Calculated properties

* amorphous HfO₂-BaO (molar ratio 70:30): r²SCAN with HSE06's shift (remark: a learned potential made the glass) calculated Tauc gap 5.39 eV, refractive index at 633 nm 1.956
* amorphous Y₀.₉₂Sr₀.₀₈O₀.₆₁N₀.₅₇: r²SCAN with HSE06's shift (remark: a learned potential made the glass) calculated Tauc gap 2.85 eV, refractive index at 633 nm 2.348